single ruthenium adatom at the Cu-substituted A step (square microfacet) of Ru(0001), Cu in every third edge site; transition-state theory on RPBE with PBEsol's prefactor (remark: the same calculation in r2SCAN+rVV10 missed its lab check on barriers; the added element's arrangement is assumed); ledge-diffusion hop rate per path along the step bottom at 25 °C: 2.2e-12 s⁻¹; ledge-diffusion hop rate per path along the step bottom at 100 °C: 1.8e-07 s⁻¹; ledge-diffusion hop rate per path along the step bottom at 250 °C: 0.073 s⁻¹; ledge-diffusion hop rate per path along the step bottom at 400 °C: 93 s⁻¹